Simulation summary

* sapphire (Al2O3), Cu_{i}, defect charge +2, spin moment 1 μB, 1×10²⁰ defects per cm³, phonon-electron scattering not included: HSE06 (partly with r2SCAN force constants) + T-matrix and Boltzmann transport (remark: the same calculation in r2SCAN missed its lab check on dopants that give free carriers; the defect's scattering is probably a little low; leaves out scattering by the defect's spin or reorientation) average rate of phonon scattering by defects at 2 THz from bond-stiffness changes alone 3.2 ns⁻¹, average rate of phonon scattering by defects at 3 THz from bond-stiffness changes alone 20 ns⁻¹, average rate of phonon scattering by defects at 4 THz from bond-stiffness changes alone 75 ns⁻¹, average rate of phonon scattering by defects at 6 THz from bond-stiffness changes alone 190 ns⁻¹, average rate of phonon scattering by defects at 8 THz from bond-stiffness changes alone 200 ns⁻¹, average rate of phonon scattering by defects at 12 THz from bond-stiffness changes alone 200 ns⁻¹
* wurtzite GaN, Zn_{Ga}–Cd_{Ga} pair, charge 0, spin 1, about C1 symmetry, nucleus: Zn with 4 N at 2.00 to 2.02 Å, part of the defect, 2.02 Å from the atom with the most spin: DD-PBE0 on HSE06 geometries eQV_zz/h (⁶⁷Zn) 18.8 MHz, net spin within the atom's Voronoi cell 0.035 electrons
* OsF6 in the solid state, crystal of discrete molecules packed in Pnma, primitive cell of 4 f.u.: rev-vdW-DF2 (remark: this method missed its lab check on differences between like compounds; probably too high, as the crystal has no thermal expansion or disorder; the crystal's vibrations may need more k-points; the crystal's electronic state is unsure; a free molecule's electronic state is unsure) Δ_subS at 298 K and 1 bar 163 J/(mol K)
* N-decorated O vacancy near the interface of amorphous HfO2 on amorphous SiO2, at a depth of 0.3 Å in amorphous HfO2 from interface 1: r2SCAN (remark: one site in one model; a lower structure may be missing; not checked against measurements) E_bind of N (isolated-atom reference, positive = stable against loss of the atom), same charge +2 with and without the atom 1.21 eV, N binding energy with EF at the valence band edge of a-HfO2 (free-atom reference, positive = bound) 1.21 eV, binding energy of N relative to a free N atom (positive if bound), Fermi level at midgap of amorphous HfO2 6.15 eV
* FeCl2 (10-14), reaction Fe* + CH3CN(g) → Fe(CH3CN)* at a top Fe atom (originally bonded to 5 Cl), 1.50 nm² supercell: r2SCAN+rVV10 (remark: not checked against measurements) ligand-uptake reaction energy -0.81 eV
* rock salt ZnO with S on 2.08% of the anion sites, stress-free, Zn48O47S cell: r2SCAN (remark: the same calculation in r2SCAN+rVV10 missed its lab check) relative energy with respect to the wurtzite phase 226.8 meV per formula unit
* amorphous Si3N4 surface with 4.3 F/nm² and 4.3 NH/nm², etch step (*N)2(*NH)SiF + HF(g) + NH3(g) → (*N)(*NH)SiF2 + *NH + NH3(g) (HF breaking the Si-N back bond (to *N), with NH3 as the proton's relay), Si center, neighbors before reaction F (1.59 Å), N (1.69 Å), N (1.80 Å) and N (1.84 Å), scission of the 1.84 Å bond, 1.16 nm² cell: transition-state theory on HSE06-D3(BJ)//r2SCAN+rVV10 (remark: r2SCAN+rVV10 missed its lab check on barriers; its edge-sharing tetrahedra may be unusually reactive; one patch of a glass that a learned potential made; one site of one small amorphous model; the surface is metastable, as it has a lower form) log₁₀[k(25 °C)/s⁻¹] for reaction from the adsorbed complex 4.5, log₁₀[k(250 °C)/s⁻¹] for reaction from the adsorbed complex 7.9, log₁₀[k(600 °C)/s⁻¹] for reaction from the adsorbed complex 9.7
* Ag solute at the bcc Mo Σ7 (321)[-111] STGB, taking the place of molybdenum atoms, 2.69 solute atoms per square nanometre: r2SCAN + Landauer transport (remark: this method missed its lab check on pure metals' clean boundaries; the solute changed the boundary's structure; may not be converged) change in specific resistance relative to the clean grain boundary 0.122 fΩ m², specific resistance 0.888 fΩ m², mean electron reflection probability 51.4 %, Landauer–Büttiker conductance per unit area 0.5788 ×10¹⁵ S/m²
* reaction intermediate of VOCl3 + Al(C2H5)3 → VO(C2H5)Cl2 + Al(C2H5)2Cl (ligand exchange, gas phase), singlet, V–Cl not yet broken, V–C already formed, no other reacting bond present: ωB97X-D3(BJ) d(Al–Cl) for the bond formed by the reaction 3.51 Å, MBO of the Al–Cl bond that forms in the reaction 0.00
* CH3 on the Si-terminated IrSi(011) surface (axes b < a < c) with a precoverage of 12.7 Si per nm², supercell area of 1.57 nm²: optB88-vdW//rev-vdW-DF2 (remark: the same calculation in rev-vdW-DF2 missed its lab check on clean surfaces) chemisorption or physisorption energy (negative if bound) -2.79 eV, E_ads − E_ads(clean surface), positive if weaker -0.14 eV
* otherwise H-covered Si(111), band of the antisymmetric Si-H stretch of SiH2 bonded to two Si (one mode per cell) at the reacting site after the step Si2H6(g) → Si2H5* + H* (at two neighbouring top atoms (bare Si and bare Si)), 1.2 nm² cell: PBEsol (remark: not checked against measurements; the product may have lower forms) IR intensity per cell from the dynamic dipole normal to the surface 0.0 km/mol
* the second intermediate in the aqueous oxidation of the Si-Si bond of Si(OH)-Si at a corner of a ten-atom cage cut from silicon and capped with H, as on a (111) face (a cluster model of silicon) by H2O2 with NH3, 3 further explicit waters, etchant at 1 mol/L, its parts already together, multistep oxidation; at this point: with the bond broken and a new group on the center: ωB97M-V/SMD//B3LYP-D4 Si–Si(leaving group) Wiberg bond index 0.11, IAO charge on the central Si atom 1.01 e, IAO partial charge of the leaving silicon atom -0.28 e